When the surface reaction CH2C(CH)CH2* + O* ⟶ CH2C(C)CH2* + OH* on the Mo(111) slab is calculated with harmonic transition-state theory on r²SCAN+rVV10//rev-vdW-DF2 (remark: the same calculation in rev-vdW-DF2 missed its lab check on barriers), the log10 of the forward rate coefficient in s⁻¹ per surface site at 200 °C, for unit coverages of the reactants is 5.2, the log10 of the forward rate coefficient in s⁻¹ per surface site at 300 °C, for unit coverages of the reactants is 6.6, the log10 of the forward rate coefficient in s⁻¹ per surface site at 400 °C, for unit coverages of the reactants is 7.6 and the 300 °C reverse rate constant per site at unit coverages, log10(k/s⁻¹) is 6.9.

We ran harmonic transition-state theory on rev-vdW-DF2 on the reaction CH3CH2I* → CH2CH2I* + H* on Ru(0001) precovered with 5.9 CH3 per nm² (1.02 nm² cell) (remark: this method missed its lab check on clean surfaces' barriers; the saddle is mainly another motion than the bond's breaking; further bonds break past the saddle) and found that its decadic logarithm of the forward rate coefficient in s⁻¹ at 200 °C is 11.1, its decadic logarithm of the forward rate coefficient in s⁻¹ at 300 °C is 11.2 and its decadic logarithm of the forward rate coefficient in s⁻¹ at 400 °C is 11.3.

When the reaction Al(acac)(CH3)* → Al(acac)* + CH3* on Rh(111) (acac: acetylacetonate) is calculated with harmonic transition-state theory on optB88-vdW//rev-vdW-DF2 (remark: the same calculation in rev-vdW-DF2 missed its lab check on barriers), the decadic logarithm of the forward rate coefficient in s⁻¹ at 200 °C is 5.3, the decadic logarithm of the forward rate coefficient in s⁻¹ at 300 °C is 6.6, the decadic logarithm of the forward rate coefficient in s⁻¹ at 400 °C is 7.4 and the 300 °C reverse rate constant per site at unit coverages, log10(k/s⁻¹) is 8.1.